Si5O4Se6 (No. 82) by PBEsol's bands and phonons, by Fröhlich's formula => Fröhlich coupling α of the more strongly coupled carrier 2.1